Calculations on the (110) surface of CuHgTe2 in I-42d with r²SCAN+rVV10 yield a γ_surf of 0.4 J m-2.